Calculated properties

fluorine-terminated m-ZrO2(001) with a bridging F density of 7.5 nm⁻², surface O atom (bonded to 4 Zr; 2.5 Å below the surface's top heavy atom; one of 8 alike)
functional: r2SCAN ΔSCF on r2SCAN+rVV10 geometries
remark: its lab check passed, but had no case like this
O 1s BE (vs. E_vac, one-point calibration to experiment): 536.50 eV
ΔBE(O 1s) vs. the substrate peak: 0.37 eV
O 1s XPS shift due to initial-state effects, measured from the substrate's own peak: 0.20 eV
final-state component of the O 1s CLS (referenced to the substrate line): 0.17 eV

TiN(111)/m-HfO2(001)/TiN(111) stack, O atom (bonded to 3 Hf at 2.00 to 2.14 Å; 3.1 Å into the monoclinic HfO2(001) from the electrode's outer plane) in a stack
functional: PBEsol ΔSCF on r2SCAN geometries
remark: atoms' shifts narrowly missed their lab check; one small model of the interface; the oxide's binding energies are probably too high
O 1s core-level binding energy referenced to E_F and calibrated against one experimental peak: 531.09 eV

gaseous pentacarbonyliron (Fe(CO)5), O atom (bonded to C; the lower in binding energy of 2 such; one of 3 alike), isolated molecule
functional: RPBE ΔSCF on r2SCAN+rVV10 geometries
O 1s BE (vs. E_vac, one-point calibration to experiment): 539.69 eV
XPS chemical shift of O 1s vs. O bonded to 2 H in H2O(g): -0.21 eV

clean (110)-oriented NiAl surface, O atom (bonded to O, and to Al and Ni of the surface; one of 2 alike) of intact adsorbed O3, coverage 1.08 per nm²
functional: r2SCAN ΔSCF on r2SCAN+rVV10 geometries
remark: its lab check passed, but had no case like this; at best metastable, as a reacted form is lower
O 1s core-level binding energy relative to E_F (calibrated against one experimental peak): 531.45 eV

amorphous HfO2 and amorphous SiO2 between TiN(001) electrodes with 1.7 more O per nm², added O atom (bonded to 6 Ti at 2.14 to 2.23 Å; 4.2 Å into the electrode from the electrode's outer plane against the amorphous HfO2) at O on N's site (4.2 Å into the electrode from the electrode's outer plane against the amorphous HfO2) in a stack
functional: PBEsol ΔSCF on r2SCAN geometries
remark: atoms' shifts narrowly missed their lab check; one small model of the interface
O 1s core-level binding energy referenced to E_F and calibrated against one experimental peak: 531.57 eV

(111) surface of TiN with a full oxygen overlayer where the next nitrogen layer would lie and hydrogen on every third oxygen atom, surface O atom (bonded to H and 3 Ti; level with the adsorbate-free surface's top heavy atom) beside adsorbed atomic H, coverage 1.08 per nm²
functional: RPBE ΔSCF on r2SCAN+rVV10 geometries
remark: its lab check passed, but had no case like this; an idealized termination; at best metastable, as a reacted form is lower
O 1s core-level binding energy relative to E_F (calibrated against one experimental peak): 532.68 eV

amorphous InGaZnO4 with 6.9 OH per nm², surface O atom (bonded to Ga, and to Si of the adsorbate; 0.4 Å above the adsorbate-free surface's top heavy atom) beside the adsorbed product of the step O-H* + Si2Cl6 → O-Si(SiCl3)Cl2* + HCl (SiCl3 = trichlorosilyl), coverage 0.86 per nm²
functional: PBEsol ΔSCF on r2SCAN+rVV10 geometries
remark: its lab check passed, but had no case like this; one small patch, and a learned potential made the glass; the surface is metastable, as it has a lower form; the product may have lower forms
oxygen 1s ionisation energy referred to the adsorbate-free surface's vacuum level after calibration against a single measured line: 536.44 eV
ΔBE(O 1s) vs. the substrate peak: 1.79 eV

α-cristobalite SiO2(101) with 4.9 single silanols per nm², surface O atom (bonded to H and Si, and to Hf of the adsorbate; donating an H bond to Br; 0.3 Å below the adsorbate-free surface's top heavy atom) beside intact adsorbed HfBr4, coverage 0.61 per nm²
functional: r2SCAN ΔSCF on r2SCAN+rVV10 geometries
remark: its lab check passed, but had no case like this
oxygen 1s ionisation energy referred to the adsorbate-free surface's vacuum level after calibration against a single measured line: 539.01 eV
ΔBE(O 1s) vs. the substrate peak: 1.04 eV
O 1s XPS shift due to initial-state effects, measured from the substrate's own peak: 1.14 eV
final-state component of the O 1s CLS (referenced to the substrate line): -0.10 eV

monoclinic HfO2(010) between W(110) electrodes, O atom (bonded to 2 W at 2.08 to 2.29 Å and 2 Hf at 2.08 to 2.32 Å; 1.7 Å into the monoclinic HfO2(010) from the electrode's outer plane) in a stack
functional: PBEsol ΔSCF on r2SCAN geometries
remark: atoms' shifts narrowly missed their lab check; one small model of the interface; the oxide's binding energies are probably too high
O 1s core-level binding energy referenced to E_F and calibrated against one experimental peak: 530.84 eV

bare Mo(110), O atom (in C5H13O2Si; bonded to C and Si, and to 2 Mo of the surface) of reacted Si(nPr)(OMe)3 (split into C5H13O2Si (on Mo) and CH3O (on Mo)), coverage 0.65 per nm²
functional: PBEsol ΔSCF on r2SCAN+rVV10 geometries
remark: its lab check passed, but had no case like this; other products may be lower
O 1s core-level binding energy relative to E_F (calibrated against one experimental peak): 532.93 eV

bare monoclinic HfO2(-111), O atom (in ClMoO2; bonded to Mo, and to Hf of the surface; O-Mo 1.76 Å, O-surface Hf 2.29 Å) of the adsorbed product of the step MoO2Cl2 → MoO2Cl* + Cl*, coverage 0.76 per nm²
functional: PBEsol ΔSCF on r2SCAN+rVV10 geometries
remark: its lab check passed, but had no case like this; the product may have lower forms
oxygen 1s ionisation energy referred to the adsorbate-free surface's vacuum level after calibration against a single measured line: 536.59 eV
ΔBE(O 1s) vs. the substrate peak: 0.94 eV

gaseous trimethoxy(propyl)silane (Si(nPr)(OMe)3), O atom (bonded to C and Si; one of 3 alike), isolated molecule
functional: RPBE ΔSCF on r2SCAN+rVV10 geometries
O 1s BE (vs. E_vac, one-point calibration to experiment): 537.66 eV
XPS chemical shift of O 1s vs. O bonded to 2 H in H2O(g): -2.24 eV

clean wz-ZnO(10-10) surface, surface O atom (bonded to 2 Zn, and to Hf of the adsorbate; 0.1 Å below the adsorbate-free surface's top heavy atom) beside the adsorbed product of the step HfCl3* → HfCl2* + Cl* (earlier: HfCl4 dissociates at its bond to Cl), coverage 0.75 per nm²
functional: PBEsol ΔSCF on r2SCAN+rVV10 geometries
remark: its lab check passed, but had no case like this; the product may have lower forms
oxygen 1s ionisation energy referred to the adsorbate-free surface's vacuum level after calibration against a single measured line: 535.76 eV
ΔBE(O 1s) vs. the substrate peak: 0.14 eV

hydroxylated α-Al2O3(1-102), with 4.1 terminal OH and 4.1 bridging OH per nm², surface O atom (bonded to H and 3 Al; donating an H bond to O; 1.3 Å below the surface's top heavy atom; one of 5 alike)
functional: PBEsol ΔSCF on r2SCAN+rVV10 geometries
O 1s BE (vs. E_vac, one-point calibration to experiment): 537.20 eV
ΔBE(O 1s) vs. the substrate peak: 1.33 eV

clean (010) face of orthorhombic NiSi (Pnma, shortest axis b), O atom (in C4H10AlO; bonded to C and Al, and to Si of the surface) of reacted AlMe2(OiPr) (split into C4H10AlO (on Ni and Si) and CH3 (on Si)), coverage 0.44 per nm²
functional: PBEsol ΔSCF on r2SCAN+rVV10 geometries
remark: its lab check passed, but had no case like this; the thin slab distorts; the surface is metastable, as it has a lower form; other products may be lower
O 1s core-level binding energy relative to E_F (calibrated against one experimental peak): 532.61 eV

amorphous HfO2 between Ti3AlC(001) electrodes, O atom (bonded to 3 Hf at 2.04 to 2.19 Å and 1 Ti at 2.08 Å; 2.1 Å into the amorphous HfO2 from the electrode's outer plane) in a stack
functional: PBEsol ΔSCF on r2SCAN geometries
remark: atoms' shifts narrowly missed their lab check; one small model of the interface; the stack's own moments are left out; the oxide's binding energies are probably too high
O 1s core-level binding energy referenced to E_F and calibrated against one experimental peak: 531.65 eV